Calculated properties

| Compound | Symmetry | Theory | Calculated bandgap [eV] |
|---|---|---|---|
| InSbTe2 | P4/mmm, tetragonal | r²SCAN | 0.00 |